DFT results

At the r²SCAN level, Mo diffusion along the (11-23)[1-100] symmetric tilt grain boundary in hcp Ru (remark: this method missed its lab check) shows an E_m(Mo_Ru–V_Ru) along [1-100] of 1.31 eV, an E_m(Mo_Ru–V_Ru) along [11-2-2] of 1.31 eV and an energy barrier for Mo interstitial or interstitialcy migration along [1-100] of 1.01 eV.